Computed values

r2SCAN run on HfCoBC [No. 129] finished: DOS at EF with SOC = 0.24 per eV per atom, atomisation energy per atom including spin-orbit effects = 6.74 eV atom⁻¹
r2SCAN run on TaCoRuZn [No. 216] finished: DOS at EF with SOC = 0.13 per eV per atom, atomisation energy per atom including spin-orbit effects = 5.22 eV atom⁻¹
r2SCAN run on ScCo4Sb2 [No. 136] finished: DOS at EF with SOC = 0.51 per eV per atom
r2SCAN+rVV10 run on BaCuSnP [No. 129] finished: DOS at EF with SOC = 0.59 per eV per atom
r2SCAN run on SrRh6Sn3Sb [No. 187] finished: DOS at EF with SOC = 0.36 per eV per atom
r2SCAN run on Zr8Ni3Au [No. 21] finished: DOS at EF with SOC = 0.93 per eV per atom
r2SCAN+rVV10 run on Li2Cu2TiTe4 [No. 12] finished: DOS at EF with SOC = 0.16 per eV per atom
r2SCAN run on Ni12SnB5 [Immm] finished: DOS at EF with SOC = 0.52 per eV per atom
r2SCAN run on Sc2Au3In5 [No. 36] finished: DOS at EF with SOC = 0.31 per eV per atom
r2SCAN run on Fe2Pd8Sn [No. 12] finished: DOS at EF with SOC = 0.51 per eV per atom
r2SCAN run on Sc6Ir5Pd [No. 65] finished: DOS at EF with SOC = 0.31 per eV per atom
r2SCAN run on Nb2IrSi2 [C2/m] finished: DOS at EF with SOC = 0.37 per eV per atom, atomisation energy per atom including spin-orbit effects = 6.40 eV atom⁻¹
r2SCAN run on Nb2Au [No. 139] finished: DOS at EF with SOC = 0.58 per eV per atom
r2SCAN run on Sc3IrIn2 [No. 65] finished: DOS at EF with SOC = 0.50 per eV per atom
r2SCAN+rVV10 run on NiFeTe [No. 164] finished: DOS at EF with SOC = 0.51 per eV per atom
r2SCAN run on UCu2P2 [No. 164] finished: DOS at EF with SOC = 0.31 per eV per atom
r2SCAN run on LaIrCu [No. 74] finished: DOS at EF with SOC = 0.43 per eV per atom, atomisation energy per atom including spin-orbit effects = 5.20 eV atom⁻¹
r2SCAN run on KTl4Np3O12 [No. 229] finished: DOS at EF with SOC = 0.72 per eV per atom
r2SCAN run on TaNb14Pt [No. 65] finished: DOS at EF with SOC = 1.04 per eV per atom, atomisation energy per atom including spin-orbit effects = 6.47 eV atom⁻¹
r2SCAN run on UPt2Ge2 [No. 129] finished: DOS at EF with SOC = 0.48 per eV per atom
r2SCAN run on Cs2InW3O12 [No. 166] finished: DOS at EF with SOC = 0.47 per eV per atom
r2SCAN+rVV10 run on LaPTe [No. 11] finished: DOS at EF with SOC = 0.26 per eV per atom
r2SCAN run on Y2AuGa [No. 11] finished: DOS at EF with SOC = 0.39 per eV per atom
r2SCAN run on HfZrMoAu [No. 99] finished: DOS at EF with SOC = 0.74 per eV per atom